According to HSE06+D3(BJ), a V_O–N pair near the amorphous HfO$_{2}$/1L MoS$_{2}$ heterointerface (distance from interface 1 into the amorphous HfO$_{2}$: 1.1 Å) (remark: one site in one model; this method missed its lab check) has an isotropic N-14 hyperfine coupling constant of the atom with the largest spin density, charge state +2 of 24.1 MHz.

According to one-shot HSE06 on r2SCAN+rVV10 orbitals and geometries, a free-standing rutile (P42/mnm) TiO$_{2}$(110) slab with 6 cation layers (unpassivated slab, 2×1 in-plane supercell, 1 Ge in place of Ti per 38 Å², dopants in the outermost cation plane) (remark: not checked against measurements; one-shot gaps come out too wide in this compound; the k-mesh can miss a band edge) has an EA (surface nearest the dopants) of 4.66 eV, an EA (far face) of 4.64 eV and a theoretical electronic band gap (counting any surface states) of 3.7 eV.

According to ωB97X-D3(BJ), the product complex of the gas-phase abstraction Ru(acac)3 + OH → Ru(CH3C(O)CHC(CH2)O)(acac)2 + H2O (triplet; acac: acetylacetonate) has a relative entropy at 298 K and 1 bar (vs. separated reactants) of -130.9 J/(mol K), a net charge of the first reactant fragment from Hirshfeld population analysis of 0.20 e and a N$_{α}$ − N$_{β}$ on the first reactant fragment of 2.00.

According to r2SCAN, an excess nitrogen atom in a-W$_{64}$B$_{20}$N$_{16}$ (averaged over supercells, no ZPE correction) (remark: not checked against measurements; a site's energy may be too low, if the glass itself settled; a most stable site has a host atom moved to another place, and a lower one may have been missed; a cell of the glass isn't fully settled; the settled glass's own saddles weren't calculated, which makes the barrier unsure; exchange with the host's own atoms wasn't searched, and may be easier; for H in metallic glasses such barriers are mostly above the measured ones; a learned potential made the glass) has a diffusion barrier of 2.47 eV.

According to r2SCAN, Al on Ga's site next to interstitial H in wurtzite GaN (space group P63mc) (net spin 1 μB at charge 0 and 0 μB at charge -1) (remark: one charge is never the lowest (negative U); the pair isn't bound at some charges; such values missed their lab check) has an E$_{rel}$ (q = 0, from the q = -1 geometry) of 0.81 eV, a HR factor, q = 0, starting at the q = -1 geometry of 19, a ħω_eff, charge state q = 0, along the 0/-1 configuration coordinate of 39 meV, an E$_{rel}$ (q = -1, from the q = 0 geometry) of 0.99 eV, a HR factor, q = -1, starting at the q = 0 geometry of 20 and a ħω_eff, charge state q = -1, along the 0/-1 configuration coordinate of 46 meV.

According to r2SCAN+rVV10, the reaction Si-H + HCl → Si-Cl + H2 of one molecule with one Si-H bond in hydrogenated a-SiCN containing 21 atom % H (Si$_{46}$N$_{32}$C$_{26}$H$_{28}$ supercell) (at one 1.5 Å bond picked as typical, with the attacked Si bonded to H at 1.50, C at 1.78, C at 1.82 and C at 1.97 Å, and the leaving H to 1 Si, in the product) (remark: the glass is a bond-switching model) has a distance of the molecule's chlorine atom from the attacked silicon atom of 2.12 Å.

At the PBEsol on rescaled r2SCAN geometries level, Cl at a vacancy trap on the C sublattice of hafnium carbide (space group Fm-3m, cubic) (Cl adjacent to 6 Hf) (remark: not checked against measurements) shows an interstitial Cl–vacancy binding energy without zero-point correction (positive = attractive) of 5.15 eV and a vacancy trap binding energy for the chlorine interstitial (attraction positive, r2SCAN ZPVE included) of 5.14 eV.

At the r2SCAN on HSE06 geometries level, a nearest-neighbor Te$_{\mathrm{Si}}$–F$_{\mathrm{i}}$ pair in silicon-I (charge 0, spin 1/2, about C3v symmetry, nucleus: Te with 4 Si at 2.61 to 2.90 Å, part of the defect, 2.61 Å from the atom with the most spin) (remark: the cell is far too small for this state; sensitive to the k-mesh; the isotropic part lacks core polarization; in a test radical the isotropic part was over 25% off the all-electron value) shows an A$_{iso}$(¹²⁵Te) of -1574 MHz and an anisotropic ¹²⁵Te hyperfine constant b (A∥ = a + 2b) of -42.1 MHz.

At the r2SCAN+rVV10 level, a surface Y atom (bonded to 5 O, and to O of the adsorbate; 1.5 Å below the adsorbate-free surface's top heavy atom) beside reacted HCOOH (split into CHO2 (on Y) and H (on O)) on hydroxylated bixbyite Y$_{2}$O$_{3}$(111) surface with 3.1 bridging OH groups per nm² (surface concentration Γ = 0.52 nm⁻²) (remark: other products may be lower) shows a shortest Y-O bond distance of 2.24 Å, a longest Y–O bond of 2.35 Å and a bond length between surface Y and adsorbate O of 2.60 Å.

At the r2SCAN level, self-trapped holes (a peroxide at charge +2) in amorphous In-Zn oxide (In:Zn = 1:2) (charge +2, as a peroxide ion, with O bonded to Zn at 2.11 Å, In at 2.16 Å, In at 2.32 Å, and O bonded to In at 2.22 Å, In at 2.34 Å) (remark: a learned potential made the glass; the holes would rather be in the valence band) shows a length of the O-O bond of 1.541 Å, a wavenumber of the highest harmonic normal mode of the defect in a frozen host of 780 cm⁻¹ and an average Bader charge of those O atoms of -0.72 e.

According to r2SCAN molecular dynamics, one impact of a neutral 50 eV Ar atom on rearranged form of bare β-Si3N4(0001) (incident along the normal, on a line that passes 0.67 Å from N 0.5 Å below the top and 1.64 Å from Si 0.9 Å below the top, slab at 0 K, depths below the host's highest atom, negative above it) (remark: one trajectory, not a mean) has a slab KE at t = 0.8 fs of 0.00 eV, a slab KE at t = 5 fs of 0.00 eV, a slab KE at t = 9.2 fs of 0.05 eV, a slab KE at t = 13.6 fs of 1.46 eV, a slab KE at t = 18.7 fs of 5.40 eV and a slab KE at t = 24.7 fs of 10.43 eV.

At the PBE0-D3(BJ)/SMD//B3LYP-D4 level, OH⁻-mediated Si–O bond scission in aqueous SiF$_{3}$-OTi(OH)$_{3}$ (a molecular model of titanium silicate) (associative pathway, 3 additional explicit waters, etchant concentration 1 mol/L) (remark: this method missed its lab check; the metal has fewer neighbors than in many solids, so may react far more easily than its film; the metal may hold too few waters; forms with a further bridge, which can be much lower, were left out) shows a largest free energy barrier at 25 °C measured from the reactants or any preceding minimum of 72.7 kJ/mol and a log10 of the Eyring rate constant per bond (s⁻¹) at 25 °C and 1 M etchant of 0.1.

At the G0W0@r2SCAN + r2SCAN relaxation energies level, interstitial Pd in ScAl7N8 (space group Cm) (an ordered alloy) (remark: a lower state may be missing; not converged with the cell's size; less sure for a partly filled d or f shell; a charge may not be stable; the host's gap may be too narrow; not checked against measurements) shows a (-/0) level relative to the valence band maximum of 5.62 eV and a (2-/-) level relative to the valence band maximum of 5.56 eV.

At the r2SCAN ΔSCF on r2SCAN+rVV10 geometries level, a C atom (in CH3; bonded to 3 H, and to Ti of the surface) of the adsorbed product of the step AlMe3 → AlMe2* + Me* on clean TiN(100) (surface concentration Γ = 0.86 nm⁻²) (remark: its lab check passed, but had no case like this; the program warned about the relaxation's electronic state; the product may have lower forms) shows a C 1s binding energy (referenced to the Fermi level, calibrated to one measured line) of 283.07 eV.

According to harmonic transition-state theory on r2SCAN+rVV10//rev-vdW-DF2, the surface reaction Al(CH$_{3}$)$_{3}$* + ZrI$_{4}$* → Al(CH$_{3}$)$_{3}$I* + ZrI$_{3}$* on an Al-terminated (110) slab of D0_23 ZrAl$_{3}$ (remark: the same calculation in rev-vdW-DF2 missed its lab check on barriers; an adsorbate has partly split; close to its periodic image, so may depend on the cell's size; the path's real top is probably higher; only an estimate, as no saddle converged) has a log10(k$_{rev}$/s⁻¹) at 300 °C, per site at unit coverages of 1.2.

At the HSE06 on r2SCAN+rVV10 geometries level, an anatase cell of 16 TiO$_{2}$ units with 1 Be and 2 Sb occupying Ti positions (lowest in energy of the arrangements tried, cell shape and volume relaxed) (remark: the same calculation in r2SCAN+rVV10 missed its lab check; the rutile cell is partly reconstructed; the rutile cell can't hold a distortion that may lower it; these methods wrongly put other TiO2 phases below rutile) shows an energy difference ΔE relative to the rutile structure of -19.7 meV per formula unit.

According to r2SCAN ΔSCF, a Zn atom (neighbours O at 1.91, 1.93 and 2.00 Å; H at 1.75 Å; nearest metal Zn at 2.82 Å; 1.75 Å from the defect) at an O vacancy holding one H (charge -1; as H on metal; the missing O was bonded to 1 In and 3 Zn; nearest metals Zn at 1.7 Å, Zn at 1.9 Å, Zn at 2.0 Å, In at 2.4 Å and Zn at 3.6 Å) in amorphous 1:1:4 indium-gallium-zinc oxide (remark: not checked against measurements; a learned potential made the glass; it may ionize in a larger cell; metals trap two of the electrons, and in HSE06 such forms are almost never as stable as charge +1; includes a lasting rearrangement of the glass; without the cell's charged background, about 0.2 eV higher per unit of positive charge) has a ΔBE(Zn 2p) relative to the Zn mean in the defect-free film of 0.16 eV.

According to HSE06-D3(BJ)//r2SCAN+rVV10 with a ωB97M-V cluster correction, the reaction O-H* + Si(OMe)4 + H2O → O-Si(OMe)3* + MeOH + H2O (first ligand exchange) on α-cristobalite SiO$_{2}$(101) slab with 4.9 single Si–OH groups per square nanometer of surface (simulation cell of area 1.63 nm²) (remark: not checked against measurements) has a coadsorption energy of the two molecules before reaction (negative when bound) of -1.86 eV, an energy of reaction ΔE$_{r}$ (reactants and products both separated) of -0.81 eV, a net energy change for adsorption plus surface reaction, starting from separated reactants and excluding product desorption of -1.85 eV and a desorption energy of both gaseous products of 1.04 eV.

At the r2SCAN level, a Ga atom (bonded to 4 O; 3.55 Å from the defect) at an O vacancy (charge +2; the missing O was bonded to 3 Ga; nearest metals Ga at 2.0 Å, Ga at 2.2 Å, Ga at 2.2 Å, Ga at 3.1 Å and Ga at 3.6 Å) in amorphous Ga-Zn oxide (Ga:Zn = 5:1) (remark: such values missed their lab check; a learned potential made the glass) shows a C_Q(⁷¹Ga) of 21.2 MHz and an EFG tensor asymmetry of 0.88.

According to ωB97X-D3(BJ), the transition state of the gas-phase protolysis Ti(N(CH3)2)2Cl2 + N2H4 → Ti(N(CH3)2)2(NH2NH)Cl + HCl (singlet path, step 1 of 2) has a modulus of the imaginary frequency ω‡ of 72 cm⁻¹, a Cl–H bond length (additional bond between the reactants) of 2.11 Å, a Cl-H MBO (additional reactant–reactant bond) of 0.20 and a net charge of the first reactant fragment from Hirshfeld population analysis of -0.35 e.

According to ωB97X-D3(BJ), the product complex of the gas-phase protolysis Rh(MeCp)(chd) + N2H4 → Rh(NH2NH)(chd) + MeCpH (singlet; MeCpH: 1-methylcyclopentadiene, chd: 1,3-cyclohexadiene) has a Rh-C internuclear distance for the bond broken in going from reactants to products of 2.24 Å, a Mayer bond index of the Rh-C bond that the reaction cleaves of 0.96, a H-N internuclear distance for the bond broken in going from reactants to products of 2.55 Å, a Mayer bond index of the H-N bond that the reaction cleaves of 0.00, a d(Rh–N) for the bond formed by the reaction of 2.03 Å and a Mayer bond index of the Rh-N bond that the reaction creates of 1.09.

According to transition-state theory on r2SCAN+rVV10, one CO2 molecule in borosilicate glass with four B to 15 Si (modelled as Si30B8O72) (at one cell's bottleneck, in a ring of 6 Si, 1 B and 7 O atoms, centred 1.88 Å from the nearest atom of the undisturbed glass, closest contact C to O 2.43 Å) (remark: not checked against measurements; the glass is a bond-switching model; uncertain by an order of magnitude or more; a real film may be far more permeable) has a log₁₀ gas permeability in mol·m/(m²·s·Pa), that cell, dilute limit, 200 °C of -27.2, a log₁₀ gas permeability in mol·m/(m²·s·Pa), that cell, dilute limit, 400 °C of -23.9 and a log₁₀ gas permeability in mol·m/(m²·s·Pa), that cell, dilute limit, 900 °C of -20.4.

According to r2SCAN, C replacing O, plus added H, near the interface of an amorphous Al$_{2}$O$_{3}$ layer on amorphous InGaZnO$_{4}$ (distance from interface 1 into the amorphous InGaZnO$_{4}$: 2.8 Å) (remark: one site in one model; includes a wider rearrangement of the stack; an unsure charge correction; its depth differs with its charge; not checked against measurements) has an energy required to remove the H atom to a free neutral atom at fixed defect charge +4 of 2.17 eV.

According to ωB97M-V//ωB97X-D3(BJ), gaseous SiCl2(PMe3) (name: dichloro(trimethylphosphine)silicon) (remark: not checked against measurements) has an electron affinity (adiabatic, anion in loosely held pieces) of 0.37 eV and a VDE of the anionic complex of weakly interacting fragments of 1.56 eV.

At the HSE06 on r2SCAN+rVV10 geometries level, a bilayer of α-In2Se3-type Al2Te3 (fourfold side down) in AbBcA BcCaB stacking (sites lettered from the bottom, anions in capitals) (remark: not checked against measurements; rough, as the gap is nearly or fully closed) shows a theoretical electronic band gap of 0.1 eV.

According to ωB97M-V/SMD//B3LYP-D4, the second transition state in the aqueous cleavage of the In-N bond of InF2(H2O)-NHIn(OH)2(H2O) (a cluster model of InN) by HCl (3 further explicit waters, etchant at 1 mol/L, its parts already together, a path on which the metal first binds the new group; at this point: In-N breaks and H transfer) has a bond order (Wiberg) of the In–N linkage to the departing fragment of 0.11, a q$_{IAO}$(central In) of 1.49 e and a leaving N atom charge (IAO) of -1.01 e.

According to rev-vdW-DF2, the reaction Rh(acac)(cod)* → Rh(cyclo[CH2CH2CHCHCH2CHCHCH])(acac)* + H* on Rh(211) precovered with 7.3 CO per nm² (1.78 nm² cell, acac: acetylacetonate, cod: 1,5-cyclooctadiene) (remark: this method missed its lab check on clean surfaces' barriers; it binds differently on the clean surface) has a transition-state energy relative to that on the clean surface, both referenced to the gas phase of 2.51 eV.

According to rev-vdW-DF2, Ta(NMe2)5 adsorbed on bare NiSi(010), in the setting Pnma, whose b is the shortest axis (adsorbed without dissociation, 0.44/nm²) (remark: not checked against measurements; the thin slab distorts; the surface is metastable, as it has a lower form; at best metastable, as a reacted form is lower in r2SCAN+rVV10) has an E$_{ad}$ (negative values indicate attraction to the surface) of -1.22 eV.

According to r2SCAN, an In vacancy near the interface of pseudomorphic In0.5Ga0.5As on InP(001) (2.2 Å into the In0.5Ga0.5As from interface 1, at a site bonded to 4 As) (remark: one site in one model; a metastable level in HSE06; a broken-symmetry spin state; the same calculation in HSE06 missed its lab check) has a Fermi level position above the In$_{0.5}$Ga$_{0.5}$As VBM where the stable charge state changes between -1 and -2 of 0.14 eV.

According to LAK on r2SCAN geometries, the P-4m2 phase of InAlP$_{2}$ with cadmium substituted for 6.25% of its indium atoms (6.8×10²⁰ dopants per cm³) (ordered alloy, neutral dopants in a periodic supercell, undoped r2SCAN lattice parameters, without SOC) (remark: the same calculation in HSE06 missed its lab check) has a theoretical carrier-induced bandgap shift at matched hole density (undoped host, uniform neutralising background) of 0.024 eV, a m*$_{opt}$ (undoped host + jellium, same hole concentration) of 0.705 m₀ and a ħω_p (unscreened, undoped host with jellium background, equal hole density) of 1.15 eV.

At the r2SCAN level, an extra Ir atom in amorphous Ga2O3 (charge -1, mean over cells' lowest sites) (remark: this method missed its lab check; a learned potential made the glass; charge or spin leaves the guest in some cells) shows a shortest Ir–X distance (X = any atom) of 1.98 Å.

According to r2SCAN+rVV10//rev-vdW-DF2, CH$_{3}$OH* → CH$_{2}$OH* + H* on Ru(10-15) with 2.4 Me-amd per nm² (1.69 nm² cell, Me-amd: N,N'-dimethylacetamidinate) (remark: the same calculation in rev-vdW-DF2 missed its lab check on clean surfaces' barriers; any barrier to entering the layer is left out) has an apparent activation barrier, referenced to the gas-phase reactant of -0.25 eV.